Simulation summary

formula, theory, remark, result
"one Li atom on free-standing monolayer 1H-MoS2 with one S vacancy in the top face, under 4% biaxial tensile strain", HSE06+rVV10 on r2SCAN+rVV10 geometries, not checked against measurements; assumes that the spin changes freely, barrier to pass through the sheet from where it lands (from above) 2.95 eV; barrier to pass through the sheet from where it lands (from below) 3.14 eV
one copper atom on an unsupported GaSe monolayer with one selenium vacancy on the upper side, HSE06+rVV10 on r2SCAN+rVV10 geometries, "not checked against measurements; a trap on the path costs more to leave; from below, a trap on the path costs more to leave; leaving the opening costs more", barrier to pass through the sheet from where it lands (from above) 1.19 eV; barrier to pass through the sheet from where it lands (from below) 0.06 eV
"Ni adatom on freestanding perfect graphene, biaxially stretched by 4%", r2SCAN+rVV10, not checked against measurements, barrier to pass through the sheet from where it lands 4.77 eV
one vanadium atom on an unsupported 1H-phase MoSe2 monolayer with one selenium vacancy on the upper side, rev-vdW-DF2 on r2SCAN+rVV10 geometries, "not checked against measurements; from below, a trap on the path costs more to leave", barrier to pass through the sheet from where it lands (from above) 2.25 eV; barrier to pass through the sheet from where it lands (from below) 0.17 eV
isolated Re atom on substrate-free 1T-SnS2 single layer with a cross-layer S vacancy pair on nearest-neighbour top and bottom sites, rev-vdW-DF2 on r2SCAN+rVV10 geometries, not checked against measurements; the top is a crossing of two electronic states, barrier to pass through the sheet from where it lands 1.66 eV
one copper atom on an unsupported InSe monolayer with one selenium vacancy on the upper side, rev-vdW-DF2 on r2SCAN+rVV10 geometries, "not checked against measurements; a trap on the path costs more to leave; from below, a trap on the path costs more to leave; leaving the opening costs more", barrier to pass through the sheet from where it lands (from above) 0.64 eV; barrier to pass through the sheet from where it lands (from below) 0.43 eV
lone sodium atom on a free-standing one-layer 1H-MoTe2 membrane with one vacant Te column (two Te atoms missing), rev-vdW-DF2 on r2SCAN+rVV10 geometries, not checked against measurements, barrier to pass through the sheet from where it lands 1.74 eV
one Y atom on free-standing pristine monolayer GaS, r2SCAN+rVV10, not checked against measurements; a trap on the path costs more to leave; assumes that the spin changes freely, barrier to pass through the sheet from where it lands 0.55 eV